Simulation summary

HSE06 on r²SCAN geometries gives an In atom (bonded to 6 O; 3.94 Å from the defect) at interstitial H (charge -1; as a hydroxyl; nearest metals In at 2.5 Å, In at 2.5 Å, In at 2.6 Å, In at 2.8 Å and Ga at 3.0 Å) in amorphous In-Ga oxide (In:Ga = 1:1) (remark: such values missed their lab check, which had only other elements; a learned potential made the glass; metals trap two of the electrons, and in HSE06 such forms are almost never as stable as charge +1; includes a lasting rearrangement of the glass; the sign means little, as η is near 1) a ¹¹⁵In quadrupolar coupling constant C_Q of -116 MHz.
HSE06 gives polar orthorhombic Hf0.5Zr0.5O2 (space group Pca2_1) with 3.12% of the cations replaced by Si and 3.12% by Ce (fully relaxed, single Hf15Zr15SiCeO64 SQS) (remark: not checked against measurements) an a of 5.257 angstrom, a unit-cell edge b of 5.042 angstrom and a cell parameter c of 5.083 angstrom.
r²SCAN-D4//ωB97X-D3(BJ) gives gaseous BMe2(Me-amd) (name: (N,N'-dimethylacetamidinato)dimethylborane) (remark: not checked against measurements; the ion is at best metastable; a dipole-bound anion wouldn't show in this basis) an adiabatic electron affinity EA_ad of -0.56 eV.
PBEsol predicts that the band of the Ge-O stretch of OH bonded to Ge (one mode per cell) at the reacting site before the step Ge-O-H* + Hf(NMe2)4 → Ge-O-Hf(NMe2)3* + HNMe2 (earlier: GeCl4 binds at O-H and loses Cl as HCl, then H2O replaces the grafted group's Cl with OH, releasing HCl (three times)) on low-cristobalite SiO2(101) (single-silanol coverage: 4.9 nm⁻²) (simulation cell of 1.6 nm²) (remark: such values missed their lab check in r2SCAN+rVV10) has a vibrational frequency in the harmonic approximation of 708 1/cm.
r²SCAN gives a Ga atom (bonded to 4 O; 2.71 Å from the defect) at an O vacancy holding two H (charge 0; as two H on metals; the missing O was bonded to 3 Ga; nearest metals Ga at 1.7 Å, Ga at 1.9 Å, Ga at 2.1 Å, Zn at 2.9 Å and Ga at 3.0 Å) in a-GaZnO (Ga:Zn = 5:1) (remark: not checked against measurements; a learned potential made the glass; with the core hole its sign may differ) an initial-state contribution to the Ga 1s binding energy shift from the average over Ga atoms in the defect-free film of -0.14 eV and an initial-state Ga 1s core-level binding energy shift relative to the same atom in the defect-free structure of 0.04 eV.
a mean-field microkinetic model on rev-vdW-DF2 (worse than guessing on published processes) predicts that thermal ALD of Cu on Cu(111) from Cu(hfac)(cod), then AlH3(N(CH3)3) (doses: 10 Pa for 2 s then 100 Pa for 10 s, with 5 s purges, cod: 1,5-cyclooctadiene, hfac: hexafluoroacetylacetonate) (remark: this model missed its lab check; the precursor already loosens a ligand as it lands; the model has no sink for the precursor's carbon, so any that stays limits growth; the cycles deposit an excess of the co-reactant's metal, off the film's composition, with solid Cu9Al4 favoured; the co-reactant alone keeps depositing its own metal) has a net growth per cycle of copper at a deposition temperature of 300 °C of 7.7 atoms/nm² and a net growth per cycle of copper at a deposition temperature of 400 °C of 6.0 atoms/nm².
optB86b-vdW on r²SCAN geometries predicts that the point defect Ti_i in nickel disilicide (space group Fm-3m, #225) (remark: not checked against measurements) has a dissolution energy of Ti, referenced to bulk Ti of -0.65 eV.
HSE06 ΔSCF on r²SCAN+rVV10 geometries predicts that a surface O atom (bonded to Hf, and to Si of the adsorbate; accepting an H bond from O; 1.1 Å below the adsorbate-free surface's top heavy atom) beside reacted SiMeCl3 (split into CH3Cl2Si (on O) and Cl (on Hf)) on amorphous HfO2 bearing 6.7 OH groups per square nanometer (at a coverage of 0.84/nm²) (remark: its lab check passed, but had no case like this; one small patch, and a learned potential made the glass; other products may be lower) has an EB(O 1s) (adsorbate-free surface E_vac = 0, calibrated to one experimental line) of 535.94 eV and a binding energy offset of the oxygen 1s photoemission peak from the substrate's own peak of 1.59 eV.
transition-state theory on r²SCAN+rVV10 gives a single Nb adatom at a close-packed step of Ag(100) (remark: this method missed its lab check on barriers; the adatom is metastable, as it's lower once it enters or rearranges the surface; the prefactor is assumed, and may be tenfold off) a single-path rate of adatom descent at the step via atomic exchange at 25 °C of 2.9e+06 s⁻¹, a single-path rate of adatom descent at the step via atomic exchange at 100 °C of 4.6e+07 s⁻¹, a single-path rate of adatom descent at the step via atomic exchange at 250 °C of 1.1e+09 s⁻¹ and a single-path rate of adatom descent at the step via atomic exchange at 400 °C of 6.3e+09 s⁻¹.
RPBE//r²SCAN+rVV10 gives the etch step *IrF5 + *F → IrF6(g) (the Ir is an adatom, and takes F from the terrace) on Ir(111) with 8.8 F per nm² on its terrace (1.02 nm² cell) (remark: not checked against measurements; a lower path may exist; a structure isn't fully relaxed; its electronic state is in doubt; the path was followed in a higher electronic state) an activation energy barrier of 1.09 eV and an ETS − E_products(ads) of 1.25 eV.
binary-encounter-Bethe (BEB) theory on G0W0 levels//ωB97X-D3(BJ) gives gaseous SiMe4 (name: tetramethylsilane) (remark: not checked against measurements) a total cross section for ionization by electron impact at 100 eV of 15.8 Å², a total cross section for ionization by electron impact at 200 eV of 12.2 Å², a total cross section for ionization by electron impact at 500 eV of 6.96 Å² and a total cross section for ionization by electron impact at 1000 eV of 4.18 Å².
DD-r²SCAN gives the Mg_Ga–V_N complex in alpha-gallium mononitride (net magnetization 1 μB (q = +1), 0 μB (q = 0)) (remark: one charge is never the lowest (negative U)) a donor level (0/1+) above Ev of 1.06 eV and a donor ionization energy (0/1+) of 2.63 eV.